compound & symmetry & method & result \\
\hline
YAl2N3 & Cmc21 & r²SCAN & electron–LO-phonon coupling constant α$_e$ 1.29; polaronic binding energy of a conduction electron 102 meV; polaron effective mass m*$_p$ (electron) 0.80 m0; hole Fröhlich coupling constant 1.89; polaron binding energy E$_p$ (holes) 151 meV; polaronic hole mass 2.0 m0 \\
GeI2 & P63mc & r²SCAN+rVV10 and r²SCAN & electron–LO-phonon coupling constant α$_e$ 1.77; polaronic binding energy of a conduction electron 31 meV; polaron effective mass m*$_p$ (electron) 0.46 m0; hole Fröhlich coupling constant 3.59; polaron binding energy E$_p$ (holes) 67 meV; polaronic hole mass 3.6 m0 \\
RhInZnO$_4$ & Imma, no. 74 & r²SCAN & electron–LO-phonon coupling constant α$_e$ 1.12; polaronic binding energy of a conduction electron 62 meV; polaron effective mass m*$_p$ (electron) 0.64 m0; hole Fröhlich coupling constant 2.30; polaron binding energy E$_p$ (holes) 130 meV; polaronic hole mass 3.4 m0 \\
Pt$_4$Ti$_2$ZrSb$_4$ & I-42m, no. 121 & r²SCAN & electron–LO-phonon coupling constant α$_e$ 0.216; polaronic binding energy of a conduction electron 5.4 meV; polaron effective mass m*$_p$ (electron) 0.87 m0; mean energy of the longitudinal polar phonons 25 meV \\
AlRuFeTa & F-43m, no. 216 & r²SCAN & electron–LO-phonon coupling constant α$_e$ 0.160; polaronic binding energy of a conduction electron 5.9 meV; polaron effective mass m*$_p$ (electron) 0.26 m0; hole Fröhlich coupling constant 0.209; polaron binding energy E$_p$ (holes) 7.7 meV; polaronic hole mass 0.49 m0 \\
2H-MoSe$_2$ & - & r²SCAN+rVV10 and r²SCAN & electron–LO-phonon coupling constant α$_e$ 0.025; polaronic binding energy of a conduction electron 0.93 meV; polaron effective mass m*$_p$ (electron) 0.64 m0; hole Fröhlich coupling constant 0.031; polaron binding energy E$_p$ (holes) 1.1 meV; polaronic hole mass 0.97 m0 \\
PbFCl-type SmOCl & - & r²SCAN & electron–LO-phonon coupling constant α$_e$ 2.29; polaronic binding energy of a conduction electron 103 meV; polaron effective mass m*$_p$ (electron) 0.81 m0; mean energy of the longitudinal polar phonons 43 meV \\
CdI2-type ZrSe$_2$ & - & r²SCAN+rVV10 and r²SCAN & electron–LO-phonon coupling constant α$_e$ 1.19; polaronic binding energy of a conduction electron 32 meV; polaron effective mass m*$_p$ (electron) 0.67 m0; hole Fröhlich coupling constant 1.43; polaron binding energy E$_p$ (holes) 40 meV; mean energy of the longitudinal polar phonons 27 meV \\
AgMg2InSe4 & Cm & r²SCAN+rVV10 and r²SCAN & electron–LO-phonon coupling constant α$_e$ 0.536; polaronic binding energy of a conduction electron 14 meV; polaron effective mass m*$_p$ (electron) 0.16 m0; mean energy of the longitudinal polar phonons 26 meV \\
AlSr$_2$O$_3$F & P4/nmm, no. 129 & r²SCAN & electron–LO-phonon coupling constant α$_e$ 2.71; polaronic binding energy of a conduction electron 172 meV; polaron effective mass m*$_p$ (electron) 0.97 m0; hole Fröhlich coupling constant 4.90; polaron binding energy E$_p$ (holes) 318 meV; mean energy of the longitudinal polar phonons 61 meV \\
TlKO & C2/m, no. 12 & r²SCAN & electron–LO-phonon coupling constant α$_e$ 1.33; polaronic binding energy of a conduction electron 55 meV; polaron effective mass m*$_p$ (electron) 0.53 m0; hole Fröhlich coupling constant 2.70; polaron binding energy E$_p$ (holes) 113 meV; polaronic hole mass 2.9 m0 \\
KHoS2 & R-3m & r²SCAN+rVV10 and r²SCAN & electron–LO-phonon coupling constant α$_e$ 1.91; polaronic binding energy of a conduction electron 71 meV; polaron effective mass m*$_p$ (electron) 0.80 m0; hole Fröhlich coupling constant 2.22; polaron binding energy E$_p$ (holes) 83 meV; polaronic hole mass 1.3 m0 \\